Formula, Case, Theory, Remark, Result
p(2×2) asymmetric-dimer reconstruction of clean Si(100), "C atom (in C4H10AlO; bonded to 3 H and Al) of reacted AlMe2(OiPr) (split into C4H10AlO (on Si) and CH3 (on Si)), coverage 0.85 per nm²", PBEsol ΔSCF on r²SCAN+rVV10 geometries, "its lab check passed, but had no case like this; other products may be lower", C 1s XPS peak position on a binding-energy scale zeroed at the adsorbate-free surface's vacuum level and calibrated with one measured line 289.00 eV
non-crystalline In–Ga–Zn oxide with [In]:[Ga]:[Zn] = 1:3:6, "Zn atom (with a share of the trapped electrons; neighbours O at 1.95, 1.96 and 2.37 Å; nearest metal Zn at 2.58 Å; 3.72 Å from the defect) at an O vacancy holding one H (charge -1; as H on metal; the missing O was bonded to 2 Ga and 2 Zn; nearest metals Ga at 1.8 Å, Ga at 2.2 Å, Zn at 2.4 Å, Zn at 2.6 Å and Zn at 2.9 Å)", HSE06 ΔSCF on r²SCAN geometries, "not checked against measurements; a learned potential made the glass; metals trap two of the electrons, and in HSE06 such forms are almost never as stable as charge +1; without the cell's charged background, about 0.2 eV higher per unit of positive charge", "Zn 2p chemical shift in binding energy, referenced to the average of all Zn sites in the defect-free film 0.05 eV"
gas-phase reaction GeCl3(OMe) → GeHCl3 + HCHO, -, r²SCAN-D4//PBE0-D3(BJ), not checked against measurements, ΔH_298K for the reaction 129.1 kJ mol⁻¹
pair of neutral Mg and Te atoms in vacuum, "lowest electronic state found, classical scattering by the repulsive part of the potential, by centre-of-mass energy", scalar-relativistic LDA, not checked against measurements; the basis may hold a barely bound electron too tightly, MTCS at 3000 eV 0.542 Å²